[r2SCAN-D4//PBE0-D3(BJ)] gas-phase reaction ZrCp2(OiPr)2 → ZrCp2(OH)(OiPr) + propene (remark: not checked against measurements): activation enthalpy at 298 K (one step) = 243.3 kJ/mol
[r2SCAN+rVV10] bare Mo(110), reaction F* + H* → HF (ligand's removal by adsorbed hydrogen; following HF → F* + H*), 1.12 nm² cell: H-F distance at the transition state (a bond that the reaction forms) = 1.16 Å, H-Mo distance at the transition state (a bond that the reaction breaks, shortest of 3) = 2.35 Å, H-Mo distance at the transition state (a bond that the reaction breaks, longest of 3) = 4.05 Å, F-Mo distance at the transition state (a bond that the reaction breaks, shortest of 3) = 2.20 Å, F-Mo distance at the transition state (a bond that the reaction breaks, longest of 3) = 3.71 Å, lower bound on the transition state's imaginary frequency = 1004 cm-1
[PBEsol + defect scattering theory] IrAl (Pm-3m, #221), F dopant on an Ir site (remark: not checked against measurements; may not be converged with the cell's size; spin-orbit coupling would change it): residual resistivity in the dilute limit = 23.2 μΩ cm per at.%
[r2SCAN-D4//ωB97X-D3(BJ)] gas-phase ion-pair formation e⁻ + CrMe → Cr⁺ + CH3⁻ + e⁻ (remark: not checked against measurements): thermochemical threshold energy at 0 K = 9.32 eV
[PBEsol + dilute-defect thermodynamics] TiSi (Pnma), 0.2 at.% excess Si (remark: the same calculation in r2SCAN missed its lab check on diffusion in compounds; a lower path may exist): effective activation energy at 300 °C of diffusion by the Si antisite-vacancy pair, formation plus migration (along a) = 3.85 eV, effective activation energy at 300 °C of diffusion by the Ti antisite-vacancy pair, formation plus migration (along a) = 12.90 eV
[DFT-r2SCAN] amorphous InGaZnO4 of low density (4.75 g/cm³), 13 non-hydroxyl O atoms (those within 4 Å of the defect) at interstitial H (charge +1; as a hydroxyl; nearest metals Zn at 2.4 Å, In at 2.5 Å, Zn at 2.8 Å, Zn at 2.9 Å and Ga at 3.2 Å) (remark: not checked against measurements; a learned potential made the glass; includes a lasting rearrangement of the glass; without the cell's charged background, about 0.2 eV higher per unit of positive charge): mean initial-state O 1s binding-energy shift (relative to the same atoms without the defect) = -0.01 eV
[r2SCAN + Landauer transport] Co occupying Ru sites at a symmetric tilt boundary in CsCl-type RuAl (Σ = 5, boundary plane (310), tilt axis [001]), GB solute coverage = 1.18 atoms nm⁻² (remark: this method missed its lab check on pure metals' clean boundaries; what a magnetic solute adds depends strongly on the functional; may not be converged): specific resistance of one spin channel alone (spin up) = 4.37 fΩ m², specific resistance of one spin channel alone (spin down) = 4.38 fΩ m²
[rev-vdW-DF2] Ti(N(CH3)2)2(NH)Cl adsorbed on N/Ti-terminated TiN(100) (remark: this method missed its lab check): formation energy (against Ti(s), CH4(g), NH3(g), HCl(g) and H2(g)) = -2.23 eV